Computed values

wurtzite ZnO alloyed with Cd at 8.33% of the cation sites ((0001) film at -1% biaxial strain, one quasi-random Zn44Cd4O48 cell, single domain) was studied in r2SCAN+rVV10, where its clamped-ion term e33^(0) equals -0.70 C/m2, its relaxed-ion minus clamped-ion piezoelectric constant e33 equals 1.94 C/m2 and its clamped-ion elastic constant C33 equals 319 GPa.
Within r2SCAN+rVV10, the polar Pca2₁ phase of Hf0.75Zr0.25O2 with 12.5 cat.% Gd and compensating vacancies on 3.12% of O sites (stress-free, one quasi-random Hf21Zr7Gd4O62 cell, single domain, axis 1 the long one and 3 along the polarization as counted from fluorite) is found to have a clamped-ion term e33^(0) of 0.50 C/m2, a relaxed-ion minus clamped-ion piezoelectric constant e33 of -1.34 C/m2 and a clamped-ion elastic constant C33 of 424 GPa.
Within r2SCAN+rVV10, wurtzite GaN co-doped with Li (8.33% of cation sites) and Zr (16.7% of cation sites) (stress-free, one quasi-random Ga36Zr8Li4N48 cell, single domain) is found to have a clamped-ion term e33^(0) of -0.86 C/m2, a relaxed-ion minus clamped-ion piezoelectric constant e33 of 2.63 C/m2 and a clamped-ion elastic constant C33 of 396 GPa.
Within r2SCAN+rVV10, wurtzite GaN co-doped with Be (16.7% of cation sites) and Ge (16.7% of cation sites) (stress-free, one quasi-random Ga32Be8Ge8N48 cell, single domain) is found to have a clamped-ion term e33^(0) of -0.82 C/m2, a relaxed-ion minus clamped-ion piezoelectric constant e33 of 1.43 C/m2 and a clamped-ion elastic constant C33 of 486 GPa.
Within r2SCAN+rVV10, polar o-Hf0.5Zr0.5O2 co-doped on the cation sublattice with Sr (6.25%) and Ta (12.5%) (stress-free, one quasi-random Hf13Zr13Ta4Sr2O64 cell, single domain, axis 1 the long one and 3 along the polarization as counted from fluorite) is found to have a clamped-ion term e33^(0) of 0.60 C/m2, a relaxed-ion minus clamped-ion piezoelectric constant e33 of -1.83 C/m2 and a clamped-ion elastic constant C33 of 440 GPa.
Sn-alloyed polar Pca2₁ ZrO2 with Sn on 6.25% of cation sites ((001) film at -2% biaxial strain, one quasi-random Zr30Sn2O64 cell, single domain, axis 1 the long one and 3 along the polarization as counted from fluorite) was studied in r2SCAN+rVV10, where its clamped-ion term e33^(0) equals 0.67 C/m2, its relaxed-ion minus clamped-ion piezoelectric constant e33 equals -1.82 C/m2 and its clamped-ion elastic constant C33 equals 435 GPa.
Within r2SCAN+rVV10, polar orthorhombic (Pca21) ZrO2 with Mg on 6.25% of the cation sites and W on 6.25% of the cation sites (stress-free, one quasi-random Zr28Mg2W2O64 cell, single domain, axis 1 the long one and 3 along the polarization as counted from fluorite) is found to have a clamped-ion term e33^(0) of 0.63 C/m2, a relaxed-ion minus clamped-ion piezoelectric constant e33 of -2.43 C/m2 and a clamped-ion elastic constant C33 of 428 GPa.
Within r2SCAN+rVV10, Ge-doped wurtzite Zn0.67Mg0.33O with Ge on 4.17% of cation sites and charge-compensating vacancies on 4.17% of cation sites (stress-free, one quasi-random Zn28Mg16Ge2O48 cell, single domain) is found to have a clamped-ion term e33^(0) of -0.42 C/m2, a relaxed-ion minus clamped-ion piezoelectric constant e33 of 2.02 C/m2 and a clamped-ion elastic constant C33 of 286 GPa.